First-principles data

Q³ α-cristobalite SiO2(101) surface (4.9 SiOH nm⁻²), band of the O-H stretch of OH bonded to Ir and Si (one mode per cell) at the reacting site after the step O-H* + Ir(EtCp)(cod) → O-Ir(cod)* + EtCpH (cod = 1,5-cyclooctadiene), 1.6 nm² cell | rev-vdW-DF2 (remark: the product may have lower forms) | d_avg of the bonds involved in the stretching mode: 0.977 Å
Ge(100)-(2×1) with every dimer capped by one OH and one H, the OH groups aligned on one side of the row, surface O atom (bonded to Ge, and to Zr of the adsorbate; level with the adsorbate-free surface's top heavy atom) beside the adsorbed product of the step O-H* + Zr(NMe2)4 → O-Zr(NMe2)3* + HNMe2, coverage 0.78 per nm² | r2SCAN ΔSCF on r2SCAN+rVV10 geometries (remark: its lab check passed, but had no case like this; the product may have lower forms) | binding energy Eb of the oxygen 1s level with respect to the vacuum level of the surface without adsorbates (calibrated to one measured line): 534.77 eV
XeF2/β-Ga2O3(010) adsorption system, bare surface, coverage 0.73 per nm², intact | ωB97M-V//r2SCAN+rVV10 (remark: not checked against measurements; the surface is metastable, as it has a lower form; at best metastable, as a reacted form is lower in r2SCAN+rVV10) | ΔE_ads (negative means binding): -1.22 eV
alpha-aluminum(III) oxide, complex of a La substitutional on Al and an O-site vacancy, charge -1, spin 1/2, about C1 symmetry, nucleus: O with 3 Al at 1.79 to 1.90 Å and 1 La at 2.45 Å, 2.45 Å from the atom with the most spin | PBEsol on HSE06 geometries | a_iso(¹⁷O): -30.4 MHz | anisotropic ¹⁷O hyperfine coupling constant b (A∥ = a + 2b): -5.04 MHz | quadrupolar coupling constant χ of oxygen-17: 2.64 MHz | spin density integrated over the atom's Voronoi cell: 0.048 electrons
anatase titanium(IV) oxide, complex of a N substitutional on O and a N substitutional on O, charge -1, spin 1/2, about C1 symmetry, nucleus: O with 3 Ti at 1.92 to 2.00 Å, 2.75 Å from the atom with the most spin | DFT-HSE06 (remark: this charge is never the stable one) | ¹⁷O HFC principal value Aii (lowest in magnitude): -3.34 MHz | ¹⁷O principal hyperfine coupling constant (middle by magnitude): -3.55 MHz | largest-magnitude principal value of the ¹⁷O hyperfine tensor: -20.8 MHz | core contribution to the ¹⁷O Fermi contact term: 4.83 MHz
C (Fd-3m), Cd on C's site, net spin 2 μB at charge 0 and 1 μB at charge -1 | DFT-HSE06 (remark: such values missed their lab check) | PL band width W(0 K) for electron capture by the 0 state: 0.18 eV | emission bandwidth at 0 K for hole capture by a center of charge -1: 0.18 eV
3C-SiC (F-43m), Al on Si's site next to Al on Si's site, 3C polytype, charge -1, spin 1/2, about C2v symmetry, nucleus: Al with 4 C at 1.96 to 2.01 Å, part of the defect, 2.01 Å from the atom with the most spin, mean of 2 alike | DD-PBE0 on HSE06 geometries (remark: the isotropic part lacks core polarization) | a_iso(²⁷Al): -24.8 MHz | b(²⁷Al) = (A∥ − A_iso)/2: 8.65 MHz
V_O + NH complex near the a-Al2O3/a-In3GaZn2O8 interface, 0.4 Å into the amorphous In3GaZn2O8 from interface 1 | HISS (remark: one site in one model; a lower structure may be missing; the passivant doesn't stay bonded at the defect; includes a wider rearrangement of the stack; an unsure charge correction; not checked against measurements) | E_bind(NH) (relative to the isolated radical, Fermi energy at the VBM of amorphous In3GaZn2O8, positive if exothermic): 9.13 eV | binding energy of NH relative to the free radical (Fermi energy at the centre of the band gap of amorphous In3GaZn2O8, positive if favourable): 2.76 eV
a-InGaZnO (In:Ga:Zn = 5:1:6), Zn atom (bonded to 4 O; to 5 O without the defect; 3.73 Å from the defect) at interstitial H (charge +1; as a hydroxyl; nearest metals In at 2.6 Å, In at 2.7 Å, In at 2.7 Å, Zn at 2.9 Å and Ga at 2.9 Å) | DFT-r2SCAN (remark: not checked against measurements; a learned potential made the glass; includes a lasting rearrangement of the glass; without the cell's charged background, about 0.2 eV higher per unit of positive charge; with the core hole its sign may differ) | ΔEB(Zn 1s, initial state) with respect to the pristine-film Zn average: 0.38 eV | ΔEB(Zn 1s, initial state) with respect to the same site in the defect-free cell: 0.40 eV
ordered Hf0.5Zr0.5O2 (Pc), complex of a C substitutional on O and a Sc substitutional on Hf, polar orthorhombic phase, Hf and Zr in alternate (001) planes, charge +2, at a 3-fold site of O, C1 symmetry, atom: the defect's C, with 2 O, 1 Zr, 1 Sc and 1 Hf as neighbours | DFT-r2SCAN | on-site force constant along the stiffest axis (all other atoms fixed): 39.8 eV/Å² | intermediate principal value of the onsite force-constant tensor Φii (all other atoms clamped): 25.3 eV/Å² | on-site force constant along the softest direction (all other atoms fixed): 10.4 eV/Å²
the reaction Al(N(CH3)2)2(CH3)* → Al(N(CH3)2)(CH3)* + N(CH3)2* on Al-terminated D023-ZrAl3(110) | RPBE//rev-vdW-DF2 (remark: this method puts whole depositions too far uphill) | reaction energy E_rxn, non-interacting separate adsorbates: -0.50 eV
F/InP(110) with 20.4 F atoms nm⁻² adsorbed on the originally clean surface, 1.47 nm² cell | r2SCAN+rVV10 (remark: a rebuilt layer, which a real surface needn't reach; this method missed its lab check on level shifts) | ΔE_vac vs. the unmodified surface (referenced to the potential deep in the slab): 1.01 eV